Computed values

Al6N2P3Sb (Pm) / LDA / N(E) within ~0.4 eV of EF: 0.091 states/eV per atom